Crystal  Space group  Case  Functional  Remark  Result  lab value
Zn3NiS5  Pmn21  -  r2SCAN+rVV10  -  volumetric mass density 4.23 g/cm^3; atomisation energy per atom 3.58 eV atom⁻¹  -
ZnCoSe2  #115  -  r2SCAN+rVV10  -  total magnetic moment per atom 0.00 μ_B/atom  -
ordered Mg0.5Zn0.5Se  #156  -  DFT-HSE06  -  mean atomic volume 22.7 Å3/atom  -
perovskite CaMnO3  #62  -  SCAN  -  volumetric mass density 4.67 g/cm^3  -
Mg5P2Te2  #166  -  r2SCAN+rVV10  -  ΔHf -0.88 eV atom⁻¹  -
RhTiS3  P21/m  -  PET-MAD, harmonic, on a structure that the potential relaxed and DFT didn't  -  lowest Γ-point optical phonon frequency from a machine-learned potential (negative if imaginary) 112 cm⁻¹; MLIP highest zone-center phonon frequency without the non-analytical correction 370 cm⁻¹; lowest phonon frequency at cell-doubling wavevectors from a machine-learning potential (negative if imaginary) 43 cm⁻¹; most negative phonon frequency (MLIP, 0 if no imaginary modes) 0 cm⁻¹; MLIP maximum phonon frequency 375 cm⁻¹; MLIP-predicted mean phonon wavenumber 234 cm⁻¹  -
SrNdMnRuO6  #4  -  r2SCAN+U  -  mean atomic volume 12.1 Å3/atom  -
Ba3Mo2O7  I4/mmm  -  r2SCAN+U  -  incompressibility 131 GPa  -
MnZr3N5  #14  -  r2SCAN+rVV10  -  ΔHf -1.57 eV atom⁻¹  -
Fe4Rh3Ir9  P4/mmm  -  DFT-r2SCAN  -  tensile strain at maximum stress 9 %; ideal tensile strength along ⟨100⟩ 22.9 GPa  -
BiNbO4  #9  -  DFT-r2SCAN  -  volumetric mass density 5.10 g/cm^3; energy relative to competing phases 119 meV atom⁻¹; atomisation energy per atom 5.53 eV atom⁻¹  BiNbO4 (phase not stated): density 7.297 g/cm³ (from XRD lattice parameters)
ZrO(C2O4)  #129  -  r2SCAN+rVV10  -  mean atomic volume 12.4 Å3/atom  -
MgRu  #150  -  DFT-r2SCAN  the magnetic order is undecided  highest magnetic moment on any atom 0.36 μB; spontaneous magnetization 0.00 T; absolute spin polarisation at the Fermi level 0.00 %; FM stabilisation energy against the most favourable competing order -1 meV per magnetic atom  -
Co5Ga8  #123  -  DFT-r2SCAN  -  E(lowest non-altermagnetic order) − E(lowest altermagnetic order) -2.7 meV per magnetic atom  -
MnPdGa  P63/mmc  -  DFT-r2SCAN  -  incompressibility 130 GPa  -
BiPaO4  #141  (1 0 1) surface  DFT-r2SCAN  -  E_surf 0.76 J/m²  -
Ag4Mn3V5S16  P1  -  r2SCAN+rVV10  -  mean atomic volume 18.5 Å3/atom  -
Ni4RhIn  #156  (10-10) surface  DFT-r2SCAN  -  E_surf 1.68 J/m²  -
SrMnBi2  I4/mmm  -  DFT-r2SCAN  -  volumetric mass density 7.60 g/cm^3; energy relative to competing phases 5 meV atom⁻¹; atomisation energy per atom 2.98 eV atom⁻¹; Fermi-level density of states 0.20 per eV per atom  -
TiCoZnSb2  #6  -  r2SCAN+rVV10  -  total magnetic moment per atom 0.00 μ_B/atom  -
ScInSb2  #7  -  r2SCAN+rVV10  -  volumetric mass density 5.64 g/cm^3; energy relative to competing phases 53 meV atom⁻¹; atomisation energy per atom 3.73 eV atom⁻¹; Fermi-level density of states 0.14 per eV per atom  -
FeMoO3  #12  -  r2SCAN+U  -  magnetisation μ₀M with spins free to rotate 0.00 T; net magnetic moment per magnetic atom with unconstrained spin directions 0.00 μB  -
wurtzite CuI  #186  -  the RPA on formation and cohesion (on r2SCAN's orbitals)  -  formation energy in the random phase approximation -0.31 eV atom⁻¹; cohesive energy in the random-phase approximation 2.53 eV atom⁻¹  CuI (F-43m): formation enthalpy -67.8 kJ/mol, or -0.351 eV/atom (298.15 K), cohesive energy 124.6 kcal/mol (298 K)
Cu2GaGe  #63  -  DFT-r2SCAN  -  total magnetic moment per atom 0.00 μ_B/atom  -